First-principles data

formula, space group, case, theory, remark, result
"(001) facet of monoclinic-phase HfO2, fluorinated to 7.6 bridging F per nm²", -, "F atom (bonded to C; F-C 1.37 Å; one of 3 alike) of intact adsorbed hexafluoroacetylacetone (enol), coverage 0.95 per nm²", HSE06 ΔSCF on r2SCAN+rVV10 geometries, "not checked against measurements; one of several forms of this termination; the surface is metastable, as it has a lower form; at best metastable, as a reacted form is lower", "core-level F 1s binding-energy shift (relative to F bonded to C in gaseous Hhfac, F-C 1.35 Å) -1.46 eV"
"Si0.5Ge0.5(100) surface with OH bound to the Si atom and H to the Ge atom of each dimer, on alternating sides of the row", -, "F atom (in F4S, which has no bond to the surface; bonded to S; accepting an H bond from O; one of 2 alike) of reacted SF6 (split into F4S (with no bond to the surface) and 2 × F (on Si)), coverage 0.82 per nm²", HSE06 ΔSCF on r2SCAN+rVV10 geometries, "not checked against measurements; one random arrangement of the alloy; other products may be lower; less sure, as electrons probably drifted into a level that the hole pulls down", F 1s XPS chemical shift referenced to the F atom bonded to S in the free SF6 molecule -4.94 eV
pristine TiN(100), -, "F atom (bonded to Ti, and to Ti of the surface; one of 4 alike) of intact adsorbed TiF4, coverage 0.86 per nm²", PBEsol ΔSCF on r2SCAN+rVV10 geometries, not checked against measurements, "BE(F 1s) + Φ(adsorbate-free surface) − BE(F 1s, F bonded to Ti in TiF4 gas) -4.71 eV"
p(2×2) asymmetric-dimer reconstruction of clean Ge(100), -, "F atom (bonded to Ge of the surface; F-surface Ge 1.77 Å) of reacted SF4 (split into F2S (on Ge) and 2 × F (on Ge)), coverage 0.78 per nm²", r2SCAN ΔSCF on r2SCAN+rVV10 geometries, not checked against measurements; other products may be lower, "core-level F 1s binding-energy shift relative to F bonded to S in gaseous SF4, a mean over 4 such atoms -5.44 eV; initial-state F 1s core-level shift vs. F bonded to S in gas-phase SF4, averaged over 4 such atoms -2.73 eV; fluorine 1s shift, final-state (screening) part, relative to F bonded to S in gaseous SF4, averaged over 4 such atoms -2.71 eV"
bare MgO(100), -, "F atom (bonded to Mg of the surface; one of 2 alike) of reacted NF3 (split into FN (on Mg and O) and 2 × F (on Mg)), coverage 0.71 per nm²", PBEsol ΔSCF on r2SCAN+rVV10 geometries, "not checked against measurements; other products may be lower; less sure, as electrons probably drifted into a level that the hole pulls down", F 1s XPS chemical shift referenced to the F atom bonded to N in the free NF3 molecule -7.81 eV
CaF2, Fm-3m, "Y on Ca's site next to interstitial H, charge 0, atom: F with 3 Ca at 2.26 to 2.40 Å and 1 Y at 2.28 Å, 2.3 Å from the defect", PBEsol ΔSCF on r2SCAN geometries, "such values missed their lab check, which had only other elements", F 1s BE shift vs. pristine crystal 0.29 eV
"bare NiSi(010), in the setting Pnma, whose b is the shortest axis", -, "F atom (bonded to S, and to Ni of the surface) of intact adsorbed SF4, coverage 0.89 per nm²", RPBE ΔSCF on r2SCAN+rVV10 geometries, "not checked against measurements; the thin slab distorts; the surface is metastable, as it has a lower form; at best metastable, as a reacted form is lower", F 1s XPS chemical shift from F in the 1.66 Å F–S bond of gas-phase SF4 (work function of the adsorbate-free surface added) -4.26 eV
"hydroxylated wurtzite ZnO(0001), with 5.6 bridging OH per nm²", -, "F atom (bonded to Cl; accepting an H bond from O) of intact adsorbed ClF3, coverage 0.92 per nm²", HSE06 ΔSCF on r2SCAN+rVV10 geometries, "not checked against measurements; the slab has an unscreened polarization field; partly dissociated, with a bond stretched by over 18%; at best metastable, as a reacted form is lower; a bond of the surface opens; less sure, as electrons probably drifted into a level that the hole pulls down", ΔBE(F 1s) vs. F bonded to Cl at 1.61 Å in ClF3(g) -8.42 eV
adsorbate-free (111) surface of CoSi2 with Si/Co/Si as its top three atomic layers, -, "F atom (bonded to Mo; 3.7 Å above the adsorbate-free surface's top heavy atom; one of 2 alike) of intact adsorbed MoF6, coverage 0.91 per nm²", PBEsol ΔSCF on r2SCAN+rVV10 geometries, "not checked against measurements; partly dissociated, with a bond stretched by over 18%; at best metastable, as a reacted form is lower", "BE(F 1s) + Φ(adsorbate-free surface) − BE(F 1s, F bonded to Mo in MoF6 gas) -4.14 eV"
clean β-Si3N4(0001) surface, -, "F atom (in F3Si; bonded to Si; one of 2 alike) of reacted SiF4 (split into F3Si (on N and Si) and F (on Si)), coverage 0.67 per nm²", HSE06 ΔSCF on r2SCAN+rVV10 geometries, "not checked against measurements; the surface is metastable, as it has a lower form; other products may be lower", F 1s XPS chemical shift referenced to the F atom bonded to Si in the free SiF4 molecule -1.41 eV
hydroxylated cubic bixbyite In2O3(111) (3.4 bridging OH/nm²), -, "F atom (in F5W; bonded to W, and to In of the surface; one of 2 alike) of the adsorbed product of the step O-H* + WF6 → O-WF5* + HF, coverage 0.56 per nm²", PBEsol ΔSCF on r2SCAN+rVV10 geometries, not checked against measurements; the product may have lower forms, F 1s XPS chemical shift referenced to the F atom bonded to W in the free WF6 molecule -3.05 eV
bare anatase TiO2(101), -, "F atom (bonded to C, and to Ti of the surface) of intact adsorbed octafluorocyclobutane, coverage 0.86 per nm²", HSE06 ΔSCF on r2SCAN+rVV10 geometries, not checked against measurements, F 1s XPS chemical shift referenced to the F atom bonded to C in the free C4F8 molecule -0.65 eV
clean monoclinic ZrO2(-111) slab, -, "F atom (bonded to N; one of 3 alike) of intact adsorbed NF3, coverage 0.75 per nm²", r2SCAN ΔSCF on r2SCAN+rVV10 geometries, "not checked against measurements; at best metastable, as a reacted form is lower; less sure, as electrons probably drifted into a level that the hole pulls down", F 1s XPS chemical shift referenced to the F atom bonded to N in the free NF3 molecule -1.00 eV; final-state relaxation contribution to the F 1s chemical shift from fluorine bonded to nitrogen in the free NF3 molecule -1.94 eV